compound	space group	system	theory	remark	result	measured
PtAgF$_6$	R$\bar{3}$	starting from the R$\bar{3}$ structure	GGA-PBEsol	-	average DOS within approximately ±0.4 eV of the Fermi level 0.738 states/eV per atom	-
Pd$_6$PbSb	P4/mmm	-	N12	-	ΔE$_f$ -0.4 eV per atom	-
TiNbCu$_4$Al$_2$	P4/mmm	biaxial ε$_∥$ = +1%, (001) plane	r²SCAN	doubtful	total magnetic moment per atom 0.2 Bohr magnetons per atom	-
Fe$_3$Sn$_2$	R$\bar{3}$m	-	MS0	-	average DOS within approximately ±0.2 eV of the Fermi level 0.399 states/eV per atom; spin polarisation near the Fermi level 9.60 %; largest on-site spin moment 2.310 μ_B	ordered moment = 2.02 μB (rhombohedral, for Fe, 4.2 K)
ZrNi$_2$Ge	P6$_3$/mmc	-	RPA@r2SCAN	-	ΔE$_f$ -0.6 eV per atom	-
Zr$_4$RuAlC$_2$	P$\bar{6}$m2	at a pressure of 4 GPa	WC	-	average DOS within approximately ±0.2 eV of the Fermi level 0.610 states/eV per atom	-
Ga$_2$Si$_2$S$_7$	C2/m	-	r²SCAN	doubtful	direction-averaged hole mass m$_h$ (harmonic mean) 1.626 m_e	-
BaLiPt	P4/nmm	-	GGA-PBEsol	without LO-TO splitting	highest phonon wavenumber at q = 0 (without LO–TO splitting) 362 1/cm	-
FeIr$_6$Cu	P4/mmm	-	SOGGA	doubtful	atomic volume 13 Å³ per atom	-
BAl$_2$Sb$_2$As	P3m1	-	GGA-PBEsol	-	arithmetic mean of the Voigt and Reuss shear moduli 23.50 GPa; Hill-averaged Young's modulus 62.42 GPa; C$_{11}$ 77.25 GPa; C$_{12}$ 46.68 GPa; C$_{13}$ 38.90 GPa; C$_{33}$ 161.1 GPa	-
TiV$_3$SSe$_7$	Pm	-	r2SCAN+D3(BJ)	-	ΔE$_f$ -0.9 eV per atom	-
Nb$_4$WSe$_{10}$	R3m	biaxial ε$_∥$ = +3%, (0001) plane	rVV10	-	average DOS within approximately ±0.4 eV of the Fermi level 0.653 states/eV per atom; elastic strain energy 21.04 meV/atom; direction-averaged in-plane stress σ$_{ip}$ (positive for tension) 4.831 GPa	-
Ni$_2$AgPb	I4/mmm	-	GGA-PBEsol	-	atomic volume 15 Å³ per atom	-
FeMgSe	P$\bar{3}$m1	-	LDA	doubtful: it includes the strain energy of another functional's geometry	ΔE$_f$ -0.2 eV per atom	-
rock-salt CaO	Fm-3m	-	r2SCAN+rVV10	-	density 3.379 g/cm3; mean NN distance 2.397 Å; cell length a 4.795 Å; ⟨d⟩ from the Ca site to its 4 NNs 2.397 Å	density = 3.345 g/cm³ (298 K), a = 4.811 Å
TiMnTe$_4$	C2/m	at a pressure of 8 GPa	LDA	-	total magnetic moment per atom 0.4 Bohr magnetons per atom	-
LaRuCrSi$_2$	I$\bar{4}$m2	-	GGA-PBEsol	without LO-TO splitting	highest phonon wavenumber at q = 0 (without LO–TO splitting) 385 1/cm	-
HgIn4P4S	R3m	-	TPSS	-	theoretical energy gap 0.5 eV	-
Cr$_2$TiNbN$_4$	P2/m	++− spin pattern	LDA	-	total magnetic moment per atom 0.1 Bohr magnetons per atom	-
Hf$_2$NbSe$_2$Te$_4$	P3m1	biaxial ε$_∥$ = +4.5%, (0001) plane	LDA+SOC	-	average DOS within approximately ±0.2 eV of the Fermi level 0.457 states/eV per atom	-
ordered HfCo$_2$Mg$_{0.5}$Zn$_{0.5}$	Amm2	-	PET-OMat-S (machine-learned potential)	-	incompressibility 144 GPa	-
Al$_3$B$_2$As$_4$Sb	Cm	-	BEEF-vdW	-	conduction-band effective mass 0.34 m_e	-
MnFe$_7$	Fm$\bar{3}$m	-	r2SCAN+rVV10	doubtful: the average over energy may be far from the value at the Fermi level itself, and can even change the other way	average DOS within approximately ±0.2 eV of the Fermi level 0.732 states/eV per atom	-
thortveitite (scandium pyrosilicate)	C2/m	at a pressure of 10 GPa	GW (G0W0@HSE06)	-	theoretical smallest direct gap 8.163 eV; median of the optical transition energies 14.23 eV	-
Co$_4$Ga	I4/m	biaxial ε$_∥$ = -3.6%, (001) plane	TM	-	average DOS within approximately ±0.2 eV of the Fermi level 1.167 states/eV per atom; spin polarisation near the Fermi level -67.30 %; largest on-site spin moment 1.442 μ_B	-
Pd$_5$Hg	C2/m	-	PET-OMat-S (machine-learned potential)	without LO-TO splitting	highest phonon wavenumber at q = 0 (without LO–TO splitting) 191 1/cm	-
C$_4$H$_{20}$B$_4$Cl$_2$N$_2$O$_6$	P$\bar{1}$	at a pressure of 1 GPa	HSE06+D3	-	volumetric strain -6.502 %	-
CdAl$_4$Sb$_4$O	R3m	-	HSE06	-	theoretical energy gap 0.5 eV	-
Cd$_4$Sb$_2$Se	I4/mmm	-	PBEsol+D3(BJ)	-	average DOS within approximately ±0.2 eV of the Fermi level 0.462 states/eV per atom	-
dilithium disulfide (LiS)	P6$_3$/mmc	-	HSE06	-	atomic volume 16 Å³ per atom	-
Cs2TaI6	P-3m1	-	MS-PBEl	doubtful: it relaxed to a cell whose proportions differ from the given one's by over 8%	ΔE$_f$ -1.0 eV per atom	-
Sr$_6$AsP$_2$At$_3$	C2/m	-	GGA-PBEsol	doubtful	direction-averaged hole mass m$_h$ (harmonic mean) 0.586 m_e	-